First-principles data

stannite copper zinc germanium sulfide, under uniaxial strain of +2.4% in the [001] direction / LDA / strain energy 2.198 meV atom⁻¹ / stress along the uniaxial loading direction (positive for tension) 1.698 GPa
HfZrS₃Se in Pm, uniaxially strained by +2% along [001], zero transverse strain / r2SCAN+D3(BJ) (remark: without LO-TO splitting) / highest-frequency Γ mode without LO–TO splitting 315 cm^-1
BaLaS2F in P4/nmm, +0.5% biaxial strain in the (100) plane / r²SCAN / strain energy 0.389 meV atom⁻¹ / direction-averaged in-plane stress σip (positive for tension) 0.481 GPa
CsRb₄I₂Cl₃ in Immm / HSE12s / calculated band gap 4.99 eV
CaCd₂Ga₂N₄ in Cm, keeping the CaMg₂Ga₂N₄ lattice / GW (G0W0 from r2SCAN) / calculated band gap 1.54 eV
LaYSc₂Au₄Al₄ in C2/m / r²SCAN / DOS within ~0.4 eV of EF 0.468 states/eV per atom
solid hydrogen peroxide (HO) in P41212 / MACE-MPA-0+D3(BJ) (machine-learned potential) (remark: without LO-TO splitting) / highest-frequency Γ mode without LO–TO splitting 3139 cm^-1
Cs₂MoF₅ in P4/mmm, (001) in-plane biaxial strain of -1.5% / HSE06 (remark: not the ground state; without LO-TO splitting) / highest-frequency Γ mode without LO–TO splitting 511 cm^-1
GeH3Cl in Cmc21, at 6 GPa / HSE06+D3 / largest H–ligand distance in the first coordination shell 1.501 Å / ΔV/V0 -28.71 %
NaLi₂PBr₆ in R-3 / PET-OMat-S (machine-learned potential) / C44 8.09 GPa / νH 0.225 / vL (polycrystal) 3.033 km/s / polycrystalline transverse sound velocity 1.807 km/s / Debye temperature (elastic) 197.7 K
In₇N₃As₃Sb in Imm2, under uniaxial strain of -0.8% in the [001] direction / PET-OMAD-S (machine-learned potential) (remark: without LO-TO splitting) / highest-frequency Γ mode without LO–TO splitting 482 cm^-1
IBr in P21/c, at 3 GPa / HSE06+D3(BJ) / calculated smallest valence-to-conduction band gap at the same k-point 2.548 eV